Calculations on monoclinic Li2B2O4(OH)4 (space group P21/c) (at 300 K) with r2SCAN+rVV10 yield a heat-carrier mean free path (median) of 19 nm, a median v_g of heat-carrying phonons of 3.6 km/s and a τ_median of heat-conducting phonons of 4.7 ps.
With DFT (r2SCAN), we obtain for monoclinic silver diphosphide (AgP2) (space group P21/c) (at 300 K) a heat-carrier mean free path (median) of 19 nm, a median v_g of heat-carrying phonons of 2.2 km/s and a τ_median of heat-conducting phonons of 8.1 ps.